Calculated properties

hexagonal Ga<sub>2</sub>AlN<sub>2</sub>P (space group P6<sub>3</sub>mc) by rMS-RPBEl -> DOS within ~0.4 eV of E<sub>F</sub> 0.046 states/eV per atom
Nb4InSiC2 (space group #187), neutral Nb on the In site, 32-atom cell by HSE06 -> DOS within ~0.4 eV of E<sub>F</sub> 0.331 states/eV per atom
rhombohedral ordered Sn<sub>0.375</sub>Ge<sub>0.375</sub>Si<sub>0.25</sub> (space group R3m), neutral Va<sub>Si</sub> center (site 2 of 2), 32 atoms/cell by PBEsol (remark: doubtful: a label or description may not fit the structure that was computed) -> DOS within ~0.4 eV of E<sub>F</sub> 0.255 states/eV per atom
4Ha-NbSe<sub>2</sub>, Na<sub>Nb</sub> center (site 1 of 3), 1 of 16 replaced by r²SCAN+D3(BJ) (remark: doubtful: the cells may differ in a second way, such as a distortion that only some of them made, so their differences needn't come from the stated change) -> DOS within ~0.4 eV of E<sub>F</sub> 0.617 states/eV per atom
Ti2Cl3I3 (space group Amm2), neutral Xe interstitial, 32-atom cell by BEEF-vdW -> DOS within ~0.4 eV of E<sub>F</sub> 0.864 states/eV per atom, spin polarization near the Fermi level 7.85 %, total magnetic moment per cell 0.486 μB, maximum atom-resolved spin moment 0.090 μB
tetragonal Y<sub>3</sub>CuZn<sub>2</sub> (space group P4/mmm) by vdW-DF3-opt1 -> DOS within ~0.4 eV of E<sub>F</sub> 0.878 states/eV per atom
monoclinic Sn<sub>5</sub>HgSe<sub>6</sub> (space group C2/m), neutral Va<sub>Sn</sub> center (site 1 of 3), 36 atoms/cell by LDA -> DOS within ~0.4 eV of E<sub>F</sub> 0.340 states/eV per atom
monoclinic ordered Ta<sub>2.5</sub>Nb<sub>2.5</sub>W (space group C2/m), Zr<sub>Ta</sub> center (next to 6 Nb, 6 Ta and 2 W), 1 of 15 replaced by LDA -> DOS within ~0.4 eV of E<sub>F</sub> 1.159 states/eV per atom
trigonal Ag<sub>5</sub>In<sub>3</sub> (space group P3m1) by HSE06 -> DOS within ~0.4 eV of E<sub>F</sub> 0.293 states/eV per atom
tetragonal Hf<sub>3</sub>Ge<sub>2</sub> (space group P4/mbm), Mg<sub>Ge</sub> center, 1 of 12 replaced by PBEsol -> DOS within ~0.4 eV of E<sub>F</sub> 0.690 states/eV per atom
BaNbP2O8 (space group P-3m1) by PBEsol -> DOS within ~0.4 eV of E<sub>F</sub> 0.371 states/eV per atom
trigonal Zr<sub>3</sub>PtCu<sub>2</sub>Al<sub>3</sub> (space group P31m), neutral Va<sub>Zr</sub> center, 27 atoms/cell by PBEsol -> DOS within ~0.4 eV of E<sub>F</sub> 0.649 states/eV per atom
triclinic AuSe<sub>6</sub>Br<sub>2</sub> (space group P-1) by HISS (remark: doubtful: the average over energy may be far from the value at the Fermi level itself, and can even change the other way) -> DOS within ~0.4 eV of E<sub>F</sub> 0.283 states/eV per atom
NpCuPO (space group P4/nmm), neutral Np vacancy, 32-atom cell by PBEsol+SOC -> DOS within ~0.4 eV of E<sub>F</sub> 1.051 states/eV per atom, total magnetic moment per cell 15.6 μB, maximum atom-resolved spin moment 2.494 μB, largest absolute orbital contribution to an atom's magnetic moment 2.205 μB
NbAuAl (space group P-6m2) by HSE06 -> DOS within ~0.4 eV of E<sub>F</sub> 0.444 states/eV per atom
monoclinic InGa<sub>3</sub>B<sub>2</sub>As<sub>6</sub> (space group Pm), P<sub>As</sub> center (site 3 of 6), 1 of 12 replaced by r2SCAN -> DOS within ~0.4 eV of E<sub>F</sub> 0.032 states/eV per atom
tetragonal ordered Pt<sub>2</sub>Ge<sub>0.5</sub>Si<sub>0.5</sub> (space group P4/mmm), neutral Va<sub>Si</sub> center, 24 atoms/cell by LDA -> DOS within ~0.4 eV of E<sub>F</sub> 0.348 states/eV per atom
trigonal Ti<sub>2</sub>TaMo<sub>3</sub> (space group P3m1), neutral Ti<sub>Ta</sub> center, 36 atoms/cell by r²SCAN+SOC -> DOS within ~0.4 eV of E<sub>F</sub> 0.995 states/eV per atom
La2AuCu4Si3 (space group C222) by WC -> DOS within ~0.4 eV of E<sub>F</sub> 0.435 states/eV per atom
ZrPd5As (space group P4/mmm), neutral As vacancy, 28-atom cell by TM -> DOS within ~0.4 eV of E<sub>F</sub> 0.255 states/eV per atom
trigonal Ti<sub>2</sub>Pd<sub>3</sub>In (space group P-3m1) by PBEsol -> DOS within ~0.4 eV of E<sub>F</sub> 0.955 states/eV per atom
trigonal TiSn<sub>3</sub>NbS<sub>10</sub> (space group P3m1), neutral Va<sub>S</sub> center (site 8 of 10), 45 atoms/cell by HSE06+D3(BJ) -> DOS within ~0.4 eV of E<sub>F</sub> 0.245 states/eV per atom
Sc3Pd4Ag (space group R-3m) by OFR2 -> DOS within ~0.4 eV of E<sub>F</sub> 0.590 states/eV per atom
triclinic Y<sub>2</sub>Nb<sub>2</sub>C<sub>3</sub> (space group P-1), neutral Nb<sub>i</sub> center, 35 atoms/cell by PBEsol -> DOS within ~0.4 eV of E<sub>F</sub> 0.473 states/eV per atom